DFT results

PBEsol gives K2NaIrH6 (space group Fm-3m) (-1.6% biaxial strain in the (110) plane) an energy relative to the unstrained cell of 1.492 meV/atom and a mean in-plane stress, positive in tension of -1.206 GPa. r2SCAN gives SiGe5N8 (space group Cc) a calculated smallest direct gap of 3.369 eV. r2SCAN gives AgGeSiAs3 (space group P1) a volume of 23.1 Å³ per atom. LDA gives monoclinic ordered In$_{0.5}$Al$_{0.5}$Se (space group #12) a volume of 27.3 Å³ per atom. PET-MAD-S 1.6 (machine-learned potential) gives trigonal Al$_9$IrMo$_2$ (space group #149) a volume of 14.9 Å³ per atom. r2SCAN gives ReB2-type RuB2 (space group P63/mmc) a lattice constant a of 2.912 Å, a lattice constant c of 7.246 Å, a density of 7.660 g/cm³ and a mean distance to the nearest neighbour of 1.962 Å. Experimentally, RuB2 (Pmmn) has a density of 7.567 g/cm³ (X-ray). PET-MAD-S 1.6 (machine-learned potential) gives tetragonal In$_4$AuPdSc$_6$ (space group #139) (remark: without LO-TO splitting) a highest zone-center phonon frequency of 233 cm⁻¹. HSE06 predicts that monoclinic Cu$_2$Zr (space group #11) (on the lattice of ZrGe2) (remark: without LO-TO splitting) has a highest zone-center phonon frequency of 209 cm⁻¹. r2SCAN gives orthorhombic VW$_3$C$_4$ (space group #35) a resistivity at 300 K of 20.8 μΩ cm. HLE17 gives rhombohedral Al$_2$GaB$_2$As$_5$ (space group #160) a mean electron effective mass of 0.10 electron masses. HSE12 predicts that cubic Cu$_6$BSn$_2$ (space group #225) has a lowest optical phonon at the zone centre (negative if imaginary) of 51.35 cm⁻¹. M06-2X gives monoclinic ordered Sn$_{0.125}$Si$_{0.875}$ (space group #8) a calculated smallest direct gap of 2.884 eV.